a Si dangling bond (backed by three O) near the interface of SiO2 on the polar faces of 4H-SiC, 4.6 Å into the amorphous SiO2 from interface 1, the Si face, (0001), of 4H-SiC against SiO2, total charge 0, reaction: Si-H → bare Si + H on a nearby anion; DFT-HSE06 (remark: one path at one site in one model; this method missed its lab check); forward barrier 3.69 eV; reverse barrier 1.41 eV; reaction energy (final less initial state) 2.29 eV